Task: estimate the DFT-PBEsol result for ordered Mg0.25Cd0.5Hg0.25S [P3m1, No. 156].
Answer: C13 44.06 GPa, C33 91.97 GPa, C44 14.64 GPa, ν (Hill average) 0.372, polycrystalline longitudinal sound velocity 4.101 km/s and polycrystalline shear wave velocity 1.853 km/s

Q: What does rVV10 give for SnAt2 [R-3m, No. 166]?
A: The C13 is 13.12 GPa, the C33 is 26.90 GPa, the C44 is 7.75 GPa and the ν (Hill average) is 0.317.